1. trigonal In2GaN3 in P31m: HSE12s calculated widest DOS gap near the Fermi level EF 1.347 eV, calculated energy separation between the highest filled and lowest empty states 1.347 eV
2. rhombohedral KNaHg2Br6(11-20) surface in R-3, 14.2 Å thick film: EV93 ionization potential (IP) 6.41 eV
3. wolframite-type ScNbO4 in P2/c, Hf substituting for Nb, 1 in 4: r2SCAN+rVV10 (remark: doubtful: it includes the strain energy of another functional's geometry) substitution energy 0.73 eV
4. IrRh2 in I41/amd: DFT-HSE06 calculated band gap 0.00 eV
5. rock-salt lead monotelluride(110) surface in Fm-3m, 11.4 Å thick film: r2SCAN+rVV10 electron affinity (EA) 4.23 eV [experiment: PbTe (Fm-3m): electron affinity 4.6 eV]
6. Cd4S3Te in P-4m2, neutral Cd vacancy (next to 2 S and 2 Te), 32-atom cell, from the pure elements: DFT-PBEsol (remark: doubtful) defect formation energy 2.53 eV
7. tetragonal Ba2Au4Ga3Sn in P-4m2, neutral Ga vacancy (4-fold site), vs. pure elements, 30 atoms/cell: MACE-MPA-0 (machine-learned potential) defect formation energy 0.63 eV
8. tetragonal Hf2TaAu(110) surface in P4/mmm, 11.8 Å thick film: DFT-PBEsol workfunction 4.29 eV
9. hexagonal LuCuSi in P63/mmc, Y replacing Lu, 1/8 substitution: DFT-r2SCAN substitution energy -0.12 eV
10. tetragonal Zr4MoGe3 in I4/mcm: BEEF-vdW calculated band gap 0.00 eV
11. NbMo3C2N2 in P-6m2: mBEEF N(E) within ~0.4 eV of EF 0.253 states/eV per atom
12. trigonal TiNb3C2P2(11-20) surface in P3m1, 6.5 Å thick film: HSE12s N(E) within ~0.2 eV of EF 0.444 states/eV per atom